Calculated properties

rev-vdW-DF2//r2SCAN+rVV10 predicts that the reaction Ru(tmm)(CO)3 → C7H5O3Ru* + H* (by C-H scission; Ru(tmm)(CO)3 = tricarbonyl(trimethylenemethane)ruthenium) at a full inhibitor layer of 1-hexyne (bound by BuCCH → C6H9* + ½ H2; 6.3 per nm²) on clean Ru(0001) surface (lateral cell area: 1.57 nm²) (remark: not checked against measurements; a structure isn't fully relaxed; from a constrained structure, not a true saddle) has an apparent activation energy relative to the separated reactants of 7.94 eV, a surface reaction barrier starting from the adsorbed state of 8.25 eV and a ΔETS, inhibited minus uninhibited surface, each at its best site of 10.97 eV.
HSE06 at r2SCAN's lattice gives interstitial F in InGaZnO4 (space group P2/m) (Ga and Zn ordered in rows, charge -1, Cs symmetry, local vibrational mode: the 2nd highest of 3, mostly of atoms other than the defect's F) (remark: its lab check passed, but had no case like this) a mode frequency (harmonic) of 741 1/cm.